Calculated properties

Q: What does HSE06 hybrid DFT give for neutral V_Se (site 3 of 4) in ZnCd5Se4Te2 (Cm) (36-atom supercell)?
A: The average outward movement of the atoms coordinating the defect site is -0.276 Å and the largest displacement of a host atom is 0.736 Å.

Task: estimate the HSE12s result for Ag2MgGeO4 (100) (I-4) (t_film = 10.0 Å).
Answer: calculated direct band gap 2.295 eV

Task: estimate the HSEsol result for ordered BaSe0.5Te0.5 (11-20) (R-3m) (t_film = 19.0 Å).
Answer: calculated band gap 2.1 eV

Task: estimate the r2SCAN meta-GGA result for HfNi4Al3 intermetallic (P4/mmm).
Answer: electronic density of states near the Fermi level (within about 0.4 eV) 0.501 states/eV per atom

Q: What does DFT-LDA give for the barium zirconium palladium antimonide BaZrPd2Sb2 (P-3m1)?
A: The electronic density of states near the Fermi level (within about 0.2 eV) is 0.510 states/eV per atom.

Task: estimate the DFT (PBEsol) result for Gd3Pd3Cd2Sn (Amm2).
Answer: electronic density of states near the Fermi level (within about 0.4 eV) 0.870 states/eV per atom, spin polarisation near the Fermi level -24.07 %, maximum atom-resolved spin moment 7.027 μB and ΔE_mix vs. P-62m GdPdSn and P-62m GdPdCd 7.775 meV per atom

Task: estimate the HSE06 hybrid DFT result for Cs2TeCl4Br2 (I4/mmm).
Answer: calculated band gap 3.1 eV

Q: What does DFT-LDA give for a neutral Li vacancy in Li3BaTa4O12 (Im-3) (40-atom cell) (remark: doubtful: the average over energy may be far from the value at the Fermi level itself, and can even change the other way)?
A: The electronic density of states near the Fermi level (within about 0.4 eV) is 0.105 states/eV per atom.

Q: What does HISS give for SrHOBr (P6_3mc)?
A: The calculated direct band gap is 6.307 eV.

Task: estimate the BEEF-vdW result for the cadmium manganese bromide CdMn2Br6 (P-31m) (remark: doubtful: it includes the strain energy of another functional's geometry).
Answer: formation energy per atom -1.0 eV atom⁻¹

Task: estimate the r2SCAN meta-GGA result for Ga_Fe in rhombohedral bismuth iron oxide (1 in every 8 substituted).
Answer: energy of substitution -0.7 eV

Task: estimate the PBEsol+DMFT result for neutral V_Tb in TbNi4Au intermetallic (F-43m) (24-atom supercell).
Answer: largest screened d-shell local moment in the paramagnetic phase 0.316 μB and largest instantaneous d-shell moment m_inst 1.025 μB

Q: What does DFT-LDA give for the (0001) surface of Ru2Rh (P-3m1) (12.8 Å film) (remark: doubtful: it includes the strain energy of another functional's geometry)?
A: The surface energy per unit area is 2.6 J m⁻².

Q: What does r2SCAN meta-GGA give for Ti4CSb2 (001) (I4/mmm) (t_film = 7.0 Å)?
A: The electronic density of states near the Fermi level (within about 0.2 eV) is 0.951 states/eV per atom.

Q: What does r2SCAN meta-GGA give for HfNi2Cu3 intermetallic (P6/mmm)?
A: The calculated band gap is 0.0 eV.

Q: What does HSE06 hybrid DFT give for LaGa3Al intermetallic (I4mm) (remark: doubtful: it includes the strain energy of another functional's geometry)?
A: The formation energy per atom is -0.5 eV atom⁻¹.

Task: estimate the rev-vdW-DF2 result for an ultrathin sheet of SnVSSe3 (Pm) (2L) (remark: doubtful).
Answer: work function Φ 5.7 eV

Q: What does DFT (PBEsol) give for neutral Rh_In in Mg6RhIn2 intermetallic (P31m) (54-atom supercell)?
A: The electronic density of states near the Fermi level (within about 0.4 eV) is 0.388 states/eV per atom.

Q: What does DFT (PBEsol) give for SnPb3SSe3 (Cm) (remark: doubtful: it relaxed to a cell whose proportions differ from the given one's by over 8%)?
A: The lowest zone-center optical phonon frequency (negative if imaginary) is 40.70 cm-1.

Task: estimate the SCAN+rVV10 result for ordered Rb0.5K0.5C (010) (Pnma) (t_film = 11.4 Å).
Answer: E_vac − E_VBM 3.7 eV

Task: estimate the DFT-LDA result for neutral Sn_La (site 1 of 2) in lanthanum tin telluride La8Sn5Te (I-4) (supercell size: 28 atoms, reference: pure elements) (remark: doubtful: it includes the strain energy of another functional's geometry).
Answer: formation energy 1.3 eV

Task: estimate the vdW-DF-C09 result for neutral Mg_Sc (14-fold site) in MgSc3Au2 intermetallic (P4/mmm) (supercell size: 54 atoms, reference: pure elements) (remark: doubtful: it includes the strain energy of another functional's geometry).
Answer: formation energy 0.3 eV

Task: estimate the DFT-LDA result for RhRu6 intermetallic (C2/m).
Answer: electronic density of states near the Fermi level (within about 0.4 eV) 1.070 states/eV per atom

Task: estimate the SevenNet-0 (machine-learned potential) result for the zirconium tantalum aluminum carbide Zr3Ta2AlC2 (P3m1) (remark: without LO-TO splitting).
Answer: highest-frequency Γ mode without LO–TO splitting 550 cm-1

Task: estimate the optB88-vdW result for Te_P (next to 4 In) in Ga5In2P3Sb4 (Cm) (1 in every 9 substituted) (remark: doubtful: it includes the strain energy of another functional's geometry).
Answer: energy of substitution 0.3 eV

Task: estimate the HSE06 hybrid DFT result for neutral V_Sn in CaYPt4Sn2 intermetallic (P-6m2) (32-atom supercell).
Answer: electronic density of states near the Fermi level (within about 0.4 eV) 0.397 states/eV per atom

Task: estimate the HSE06 hybrid DFT result for a film, in (010) orientation, of nickel silver selenide NiAgSe3 (around 12 Å in thickness, indices relative to the ordered structure's axes, outermost Se exchanged for Te).
Answer: calculated band gap 0.0 eV

Task: estimate the PET-MAD-S 1.6 (machine-learned potential) result for Ta3Pd2 (I4/mmm).
Answer: shear modulus (VRH average) 47.96 GPa, E_Hill 132.0 GPa, elastic stiffness constant C11 203.6 GPa, elastic stiffness constant C12 189.5 GPa, elastic stiffness constant C13 143.4 GPa and elastic stiffness constant C33 237.3 GPa

Q: What does r²SCAN+SOC give for BaRh2In9 intermetallic (P6/mmm)?
A: The electronic density of states near the Fermi level (within about 0.4 eV) is 0.256 states/eV per atom.

Q: What does r2SCAN meta-GGA give for Ag substituting for Si in Bi4Si3O12 (I-43d) (1 in 6)?
A: The total spin moment per cell is 1 μB and the maximum atom-resolved spin moment is 0.080 μB.

Task: estimate the r2SCAN meta-GGA result for the (010) surface of IrCo2Cu2Al5 (C2/m) (4.0 Å film).
Answer: mean nearest-neighbour distance 2.395 Å, slab thickness d between the centres of the outermost atoms 2.287 Å and separation of the closest pair of atoms 2.311 Å

Task: estimate the DFT (PBEsol) result for Hf3Zr3CoAl2 intermetallic (P-62m).
Answer: atomic volume 19 Å³ per atom